SiH₂Br adsorbed on the (131) surface of C54-phase TiSi₂ with mixed Si/Ti termination (lattice parameters a < b < c) by rev-vdW-DF2 → shortest Si-Ti distance (adsorbate Si, surface Ti) 2.56 angstrom, shortest Si_ads–Si_surf distance 2.90 angstrom, shortest H-Ti distance (adsorbate H, surface Ti) 1.95 angstrom, shortest Br-Ti distance (adsorbate Br, surface Ti) 2.65 angstrom, r_max(Si–H), adsorbate-internal bonds 1.60 angstrom, intra-adsorbate Si–Br bond length 2.58 angstrom